- (001) Ta<sub>2</sub>NbSi<sub>6</sub> surface in C222, 13.2 Å thick: vdW-DF-C09 density of states within about 0.2 eV of the Fermi level 0.670 states/eV per atom
- (0001) rhombohedral elemental bismuth surface in R-3m, 15.3 Å thick: PBE (remark: doubtful) density of states within about 0.2 eV of the Fermi level 0.122 states/eV per atom
- HfCoIrSi2 in Cmme, (110) surface, 7.1 Å film: PBEsol density of states within about 0.2 eV of the Fermi level 0.683 states/eV per atom, largest spin moment on one atom 0.001 μB
- (010) W<sub>3</sub>Ge<sub>2</sub>Si<sub>4</sub> surface in Fmm2, 13.9 Å thick: PBE density of states within about 0.2 eV of the Fermi level 0.553 states/eV per atom
- TlSbPBr in R3m: PBE density of states within about 0.2 eV of the Fermi level 0.092 states/eV per atom
- PtPdTe<sub>2</sub>Se<sub>2</sub> in Pm, two-dimensional crystal, 2-layer slab: optB88-vdW density of states within about 0.2 eV of the Fermi level 0.320 states/eV per atom
- LaAu, (110)-cut slab, thickness of about 10 Å, with substitution of the outermost La by Y: PBEsol density of states within about 0.2 eV of the Fermi level 0.809 states/eV per atom
- TaWGe<sub>2</sub>Si<sub>2</sub>, (100)-cut slab, thickness ≈ 8 Å, indices referred to the ordered cell, Pt substituted for the outermost Ge: RPBE density of states within about 0.2 eV of the Fermi level 0.666 states/eV per atom
- WMo in C2/m: r2SCAN+SOC density of states within about 0.2 eV of the Fermi level 0.454 states/eV per atom
- (10-10) Pd<sub>5</sub>Ni surface in P-3m1, 9.6 Å thick: PBE density of states within about 0.2 eV of the Fermi level 1.769 states/eV per atom, spin polarisation near the Fermi level -46.99 %, largest spin moment on one atom 0.962 μB
- D023 zirconium trialuminide: PBE density of states within about 0.2 eV of the Fermi level 0.274 states/eV per atom
- (11-20) Si<sub>2</sub>CGe surface in R3m, 6.9 Å thick: PBEsol density of states within about 0.2 eV of the Fermi level 0.297 states/eV per atom
- Ni3Pd in Pmmn: PBE density of states within about 0.2 eV of the Fermi level 2.045 states/eV per atom, spin polarisation near the Fermi level -82.58 %, largest spin moment on one atom 0.715 μB
- Hf<sub>2</sub>VSe<sub>6</sub> in C2/m: vdW-DF density of states within about 0.2 eV of the Fermi level 0.514 states/eV per atom, spin polarisation near the Fermi level 79.33 %, largest spin moment on one atom 1.432 μB
- RhPd, (110) film, about 8 Å thick ({100} on the underlying cubic axes): PBE density of states within about 0.2 eV of the Fermi level 1.770 states/eV per atom
- (100) LuOs<sub>2</sub>Si<sub>2</sub> surface in I4/mmm, 4.1 Å thick: PBEsol density of states within about 0.2 eV of the Fermi level 0.985 states/eV per atom
- NiCu<sub>2</sub>Al<sub>3</sub> in P-3m1: optB86b-vdW density of states within about 0.2 eV of the Fermi level 0.207 states/eV per atom
- (110) Ru<sub>2</sub>CoPtAl<sub>4</sub> surface in P4/mmm, 4.2 Å thick: PBEsol density of states within about 0.2 eV of the Fermi level 1.063 states/eV per atom, spin polarisation near the Fermi level -30.22 %, largest spin moment on one atom 1.108 μB
- (010) TiCoNi<sub>2</sub>Al<sub>2</sub> surface in Amm2, 8.1 Å thick: PBEsol density of states within about 0.2 eV of the Fermi level 0.772 states/eV per atom
- (100) B27 titanium monosilicide surface, 9.7 Å thick: PBEsol density of states within about 0.2 eV of the Fermi level 0.563 states/eV per atom
- CoPtGeSi in Pmc21, (010) surface, 12.1 Å film: r2SCAN+rVV10 density of states within about 0.2 eV of the Fermi level 0.322 states/eV per atom
- AuCuSn<sub>2</sub> in Imm2: PW91 density of states within about 0.2 eV of the Fermi level 0.333 states/eV per atom
- (11-20) TiW<sub>3</sub>Al<sub>2</sub>C<sub>2</sub> surface in P3m1, 7.5 Å thick: r²SCAN density of states within about 0.2 eV of the Fermi level 0.562 states/eV per atom
- rock-salt GeC in Fm-3m, (001) surface, 6.5 Å film: WC density of states within about 0.2 eV of the Fermi level 0.438 states/eV per atom